Relaxed structures from a DFT study of the step O-HfBr3* + NH3 → O-HfBr2(NH2)* + HBr (earlier: HfBr4 binds at O-H and loses Br as HBr) on α-cristobalite SiO2(101) with 4.9 single silanols per nm²

They can include metastable forms, forms that only their symmetry keeps from distorting, and reference structures, such as a clean host or a free molecule. Many lattices were held, and may come from another functional. Learned potentials proposed many of the starting structures, and made any amorphous part.

A slab (2 Br, 17 H, 1 Hf, 1 N, 64 O and 32 Si atoms), relaxed in r2SCAN+rVV10 with the first 40 atoms held:
117
Lattice="12.8567 0 0 -2.0524 12.6918 0 0 0 21" pbc="T T F"
H 7.08 2.814 4.75
H 3.353 5.987 4.75
H -0.375 9.16 4.75
H 8.755 12.333 4.75
H 1.73 0.184 5.224
H 10.859 3.357 5.224
H 7.132 6.53 5.224
H 3.405 9.703 5.224
O 5.86 1.102 6.082
Si 6.589 2.542 6.105
O 2.133 4.275 6.082
Si 2.862 5.715 6.105
O 11.262 7.448 6.082
Si -0.866 8.888 6.105
O 7.535 10.621 6.082
Si 8.264 12.061 6.105
O 9.266 0.518 6.524
O 5.539 3.691 6.524
O 1.812 6.864 6.524
O 10.942 10.037 6.524
Si 2.254 0.294 6.593
O 0 2.816 6.648
Si 11.383 3.467 6.593
O 9.129 5.989 6.648
Si 7.656 6.64 6.593
O 5.402 9.162 6.648
Si 3.929 9.813 6.593
O 1.675 12.335 6.648
O 2.383 1.84 7.04
O 11.512 5.013 7.04
O 7.785 8.186 7.04
O 4.058 11.358 7.04
Si 5.232 0.017 7.095
Si 1.505 3.19 7.095
Si 10.634 6.363 7.095
Si 6.907 9.536 7.095
O 7.806 2.577 7.164
O 4.078 5.75 7.164
O 0.351 8.923 7.164
O 9.48 12.096 7.164
Si 9.107 1.719 7.604
O 10.408 2.675 7.618
Si 5.377 4.893 7.604
O 6.681 5.848 7.617
Si 1.647 8.062 7.597
O 2.952 9.018 7.619
Si 10.784 11.238 7.603
O -0.773 12.197 7.615
O 5.248 0.665 8.575
O 1.534 3.839 8.568
O 10.638 7.003 8.576
O 6.93 10.175 8.58
O 8.924 1.134 9.104
O 5.179 4.328 9.104
O 1.422 7.451 9.074
O 10.619 10.658 9.1
Si 4.575 0.43 10.019
O 0.073 2.178 9.978
Si 0.862 3.593 10.009
O 9.221 5.35 10.039
Si 9.998 6.774 10.039
O 5.516 8.481 9.99
Si 6.301 9.896 10.036
O 1.767 11.692 10.003
O -0.158 4.799 10.34
O 3.573 1.634 10.381
O 8.986 7.983 10.388
O 5.257 11.09 10.397
Si 9.428 1.351 10.631
Si 5.673 4.521 10.636
Si 1.937 7.651 10.593
Si -1.74 10.883 10.628
O 7.143 3.89 10.843
O 3.408 7.007 10.777
O 10.895 0.735 10.88
O 2.095 9.22 10.937
O -0.275 10.251 10.878
O 9.523 2.913 11.011
O 5.793 6.081 11.049
O -1.61 12.455 10.977
O 5.769 0.441 11.128
Si 12.445 1.125 11.119
O 2.02 3.613 11.135
Si 8.678 4.287 11.141
O 11.183 6.799 11.138
Si 4.93 7.444 11.091
Si 1.281 10.604 11.11
O 7.452 9.934 11.163
Si 3.339 2.766 11.533
Si -0.375 5.912 11.502
Si 8.809 9.116 11.545
Si 5.038 12.28 11.453
O 8.373 0.55 11.585
O 4.632 3.742 11.595
O 0.914 6.894 11.588
O 10.055 10.14 11.584
O 5.122 8.23 12.502
O -0.188 1.798 12.584
O 8.804 4.913 12.632
O 1.646 11.198 12.565
O -0.717 5.191 12.917
O 4.65 11.608 12.936
H 0.7 1.708 12.962
O 3.006 2.105 12.964
H 9.694 5.076 12.971
O 8.704 8.476 13.022
H -0.368 4.305 13.067
H 8.054 7.783 13.168
H 5.179 10.847 13.225
H 4.596 8.03 13.283
H 3.749 1.66 13.452
H 5.95 1.341 13.9
Hf 2.638 11.599 14.173
N 5.146 0.898 14.331
H 4.927 1.4 15.185
Br 3.907 9.692 15.295
Br 0.782 11.765 15.814

A slab (2 Br, 17 H, 1 Hf, 1 N, 64 O and 32 Si atoms), relaxed in rev-vdW-DF2 with the first 40 atoms held:
117
Lattice="12.8567 0 0 -2.0524 12.6918 0 0 0 21" pbc="T T F"
H 7.08 2.814 4.75
H 3.353 5.987 4.75
H -0.375 9.16 4.75
H 8.755 12.333 4.75
H 1.73 0.184 5.224
H 10.859 3.357 5.224
H 7.132 6.53 5.224
H 3.405 9.703 5.224
O 5.86 1.102 6.082
Si 6.589 2.542 6.105
O 2.133 4.275 6.082
Si 2.862 5.715 6.105
O 11.262 7.448 6.082
Si -0.866 8.888 6.105
O 7.535 10.621 6.082
Si 8.264 12.061 6.105
O 9.266 0.518 6.524
O 5.539 3.691 6.524
O 1.812 6.864 6.524
O 10.942 10.037 6.524
Si 2.254 0.294 6.593
O 0 2.816 6.648
Si 11.383 3.467 6.593
O 9.129 5.989 6.648
Si 7.656 6.64 6.593
O 5.402 9.162 6.648
Si 3.929 9.813 6.593
O 1.675 12.335 6.648
O 2.383 1.84 7.04
O 11.512 5.013 7.04
O 7.785 8.186 7.04
O 4.058 11.358 7.04
Si 5.232 0.017 7.095
Si 1.505 3.19 7.095
Si 10.634 6.363 7.095
Si 6.907 9.536 7.095
O 7.806 2.577 7.164
O 4.078 5.75 7.164
O 0.351 8.923 7.164
O 9.48 12.096 7.164
Si 9.108 1.714 7.625
O 10.418 2.676 7.649
Si 5.378 4.888 7.625
O 6.69 5.849 7.648
Si 1.648 8.057 7.619
Si 10.784 11.234 7.624
O -0.763 12.197 7.646
O 2.962 9.019 7.65
O 5.249 0.673 8.588
O 1.537 3.85 8.579
O 10.637 7.015 8.588
O 6.934 10.185 8.592
O 8.917 1.116 9.132
O 5.167 4.306 9.131
O 1.41 7.435 9.103
O 10.6 10.642 9.128
Si 4.566 0.432 10.041
O 0.082 2.16 9.998
Si 0.856 3.596 10.028
O 5.517 8.468 10.008
O 1.769 11.673 10.022
O 9.221 5.338 10.06
Si 9.989 6.78 10.06
Si 6.291 9.902 10.054
O 3.538 1.632 10.401
O -0.19 4.798 10.354
O 8.953 7.987 10.409
O 5.223 11.095 10.406
Si 1.949 7.623 10.63
Si 9.446 1.329 10.665
Si 5.688 4.493 10.668
Si -1.732 10.857 10.662
O 3.423 6.95 10.802
O 10.914 0.679 10.908
O 7.159 3.83 10.864
O -0.267 10.184 10.892
O 2.141 9.199 10.986
O -1.558 12.435 11.022
O 9.578 2.899 11.05
O 5.843 6.062 11.084
Si 4.947 7.421 11.125
Si 1.29 10.579 11.142
O 5.756 0.467 11.172
Si 12.468 1.102 11.158
O 2.013 3.645 11.173
Si 8.695 4.266 11.179
O 11.175 6.828 11.176
O 7.436 9.962 11.207
Si -0.393 5.905 11.541
Si 5.026 12.28 11.492
O 8.381 0.541 11.639
Si 3.324 2.764 11.576
O 0.921 6.874 11.647
Si 8.789 9.114 11.592
O 10.057 10.13 11.644
O 4.643 3.726 11.652
O -0.176 1.79 12.634
O 5.137 8.209 12.551
O 1.625 11.189 12.612
O 8.802 4.894 12.684
H 0.726 1.71 13.01
O 2.969 2.097 13.014
H 9.701 5.061 13.028
O -0.763 5.168 12.957
O 4.631 11.601 12.983
H -0.414 4.269 13.101
O 8.673 8.465 13.078
H 7.989 7.789 13.222
H 4.585 8.013 13.329
H 5.177 10.841 13.282
H 3.716 1.649 13.519
H 5.909 1.337 13.972
Hf 2.6 11.578 14.241
N 5.098 0.891 14.411
H 4.896 1.385 15.284
Br 3.898 9.67 15.346
Br 0.728 11.712 15.877

A slab (2 Br, 17 H, 1 Hf, 1 N, 64 O and 32 Si atoms), relaxed in PBEsol with the first 40 atoms held:
117
Lattice="12.8567 0 0 -2.0524 12.6918 0 0 0 21" pbc="T T F"
H 7.08 2.814 4.75
H 3.353 5.987 4.75
H -0.375 9.16 4.75
H 8.755 12.333 4.75
H 1.73 0.184 5.224
H 10.859 3.357 5.224
H 7.132 6.53 5.224
H 3.405 9.703 5.224
O 5.86 1.102 6.082
Si 6.589 2.542 6.105
O 2.133 4.275 6.082
Si 2.862 5.715 6.105
O 11.262 7.448 6.082
Si -0.866 8.888 6.105
O 7.535 10.621 6.082
Si 8.264 12.061 6.105
O 9.266 0.518 6.524
O 5.539 3.691 6.524
O 1.812 6.864 6.524
O 10.942 10.037 6.524
Si 2.254 0.294 6.593
O 0 2.816 6.648
Si 11.383 3.467 6.593
O 9.129 5.989 6.648
Si 7.656 6.64 6.593
O 5.402 9.162 6.648
Si 3.929 9.813 6.593
O 1.675 12.335 6.648
O 2.383 1.84 7.04
O 11.512 5.013 7.04
O 7.785 8.186 7.04
O 4.058 11.358 7.04
Si 5.232 0.017 7.095
Si 1.505 3.19 7.095
Si 10.634 6.363 7.095
Si 6.907 9.536 7.095
O 7.806 2.577 7.164
O 4.078 5.75 7.164
O 0.351 8.923 7.164
O 9.48 12.096 7.164
Si 9.111 1.718 7.621
O 10.416 2.677 7.637
Si 5.381 4.893 7.624
O 6.689 5.849 7.635
Si 1.647 8.059 7.613
O 2.958 9.017 7.639
Si 10.785 11.237 7.619
O -0.765 12.197 7.635
O 5.235 0.644 8.596
O 1.541 3.839 8.577
O 10.66 7.009 8.581
O 6.925 10.161 8.6
O 8.935 1.156 9.143
O 5.198 4.352 9.148
O 1.392 7.447 9.094
O 10.607 10.673 9.131
O 0.083 2.146 9.983
Si 0.856 3.578 10.017
O 9.195 5.335 10.001
Si 9.986 6.761 10.031
O 5.469 8.481 10.013
Si 4.562 0.422 10.053
Si 6.289 9.884 10.066
O 1.749 11.678 10.072
O -0.197 4.773 10.328
O 3.555 1.637 10.402
O 8.963 7.974 10.363
O 5.256 11.1 10.427
Si 1.898 7.625 10.628
Si 9.421 1.375 10.686
Si 5.655 4.551 10.703
Si 11.083 10.88 10.679
O 3.372 6.972 10.802
O -0.309 10.231 10.942
O 10.891 0.765 10.975
O 7.133 3.936 10.966
O 2.062 9.193 11.002
O 9.513 2.939 11.093
Si 4.878 7.471 11.149
O -1.627 12.448 11.07
O 5.759 0.459 11.17
Si 12.456 1.145 11.183
O 2.004 3.634 11.162
Si 8.685 4.334 11.187
O 5.765 6.109 11.152
O 11.148 6.784 11.166
O 7.43 9.907 11.216
Si 1.251 10.586 11.181
Si -0.417 5.866 11.517
Si 5.029 12.283 11.5
O 8.364 0.566 11.641
Si 3.315 2.761 11.573
O 0.878 6.849 11.631
Si 8.786 9.061 11.572
O 10.012 10.124 11.628
O 4.615 3.741 11.65
O 5.015 8.323 12.53
O -0.128 1.876 12.625
O 8.928 5.051 12.64
O 1.614 11.161 12.657
H 0.802 1.822 12.946
O -0.806 5.101 12.913
H 9.867 5.069 12.933
O 2.947 2.094 13.001
H -0.481 4.182 13.011
H 8.531 7.371 13.023
O 8.668 8.338 13.018
O 4.628 11.618 12.991
H 5.129 10.818 13.276
H 4.581 8.078 13.366
H 3.691 1.616 13.516
H 5.799 1.37 13.917
Hf 2.633 11.565 14.239
N 4.999 0.904 14.359
H 4.82 1.367 15.255
Br 4.018 9.727 15.341
Br 0.859 11.617 15.962

A slab (2 Br, 17 H, 1 Hf, 1 N, 64 O and 32 Si atoms), relaxed in HSE06-D3(BJ) with the first 40 atoms held:
117
Lattice="12.8567 0 0 -2.0524 12.6918 0 0 0 21" pbc="T T F"
H 7.08 2.814 4.75
H 3.353 5.987 4.75
H -0.375 9.16 4.75
H 8.755 12.333 4.75
H 1.73 0.184 5.224
H 10.859 3.357 5.224
H 7.132 6.53 5.224
H 3.405 9.703 5.224
O 5.86 1.102 6.082
Si 6.589 2.542 6.105
O 2.133 4.275 6.082
Si 2.862 5.715 6.105
O 11.262 7.448 6.082
Si -0.866 8.888 6.105
O 7.535 10.621 6.082
Si 8.264 12.061 6.105
O 9.266 0.518 6.524
O 5.539 3.691 6.524
O 1.812 6.864 6.524
O 10.942 10.037 6.524
Si 2.254 0.294 6.593
O 0 2.816 6.648
Si 11.383 3.467 6.593
O 9.129 5.989 6.648
Si 7.656 6.64 6.593
O 5.402 9.162 6.648
Si 3.929 9.813 6.593
O 1.675 12.335 6.648
O 2.383 1.84 7.04
O 11.512 5.013 7.04
O 7.785 8.186 7.04
O 4.058 11.358 7.04
Si 5.232 0.017 7.095
Si 1.505 3.19 7.095
Si 10.634 6.363 7.095
Si 6.907 9.536 7.095
O 7.806 2.577 7.164
O 4.078 5.75 7.164
O 0.351 8.923 7.164
O 9.48 12.096 7.164
Si 9.104 1.719 7.599
O 10.405 2.671 7.608
Si 5.376 4.894 7.597
O 6.678 5.846 7.606
Si 1.647 8.063 7.592
O 2.949 9.017 7.608
Si 10.782 11.239 7.599
O -0.776 12.194 7.604
O 5.246 0.663 8.57
O 1.53 3.822 8.572
O 10.638 6.993 8.576
O 6.93 10.16 8.582
O 8.912 1.139 9.095
O 5.178 4.327 9.092
O 1.432 7.453 9.065
O 10.615 10.668 9.095
Si 4.598 0.406 10.017
O 0.116 2.145 9.999
Si 0.891 3.563 10.021
O 9.273 5.313 10.044
Si 10.027 6.743 10.044
O 5.547 8.461 10.002
Si 6.326 9.872 10.042
O 1.806 11.665 9.991
O 3.588 1.586 10.415
O -0.131 4.753 10.379
O 9.003 7.926 10.425
O 5.286 11.055 10.426
Si 9.424 1.337 10.616
Si 5.683 4.509 10.615
Si 1.95 7.645 10.579
Si -1.737 10.869 10.62
O 10.895 0.732 10.825
O 7.157 3.898 10.795
O 3.422 7.018 10.755
O -0.263 10.264 10.842
O 2.086 9.206 10.941
O 9.509 2.886 11.024
O 5.783 6.06 11.043
O -1.637 12.428 11.01
O 5.804 0.42 11.101
Si 12.434 1.104 11.118
O 2.065 3.588 11.123
Si 8.685 4.268 11.132
O 11.227 6.778 11.118
Si 4.941 7.429 11.09
O 7.492 9.901 11.149
Si 1.289 10.595 11.093
Si 3.373 2.741 11.539
Si -0.341 5.894 11.507
Si 5.057 12.259 11.457
O 8.395 0.519 11.576
O 4.669 3.706 11.575
O 0.946 6.87 11.573
Si 8.834 9.081 11.553
O 10.09 10.086 11.571
O 5.128 8.185 12.513
O 1.644 11.188 12.548
O -0.251 1.771 12.592
O 8.785 4.886 12.625
O -0.679 5.213 12.939
O 4.65 11.617 12.942
H 0.605 1.646 13.015
O 3.048 2.119 12.984
H 9.663 5.048 12.984
O 8.716 8.478 13.043
H -0.352 4.324 13.099
H 8.039 7.821 13.209
H 4.575 8 13.274
H 5.19 10.883 13.264
H 3.772 1.663 13.476
H 5.94 1.271 14.04
Hf 2.603 11.549 14.172
N 5.108 0.831 14.41
H 4.846 1.306 15.266
Br 3.896 9.649 15.265
Br 0.701 11.633 15.76
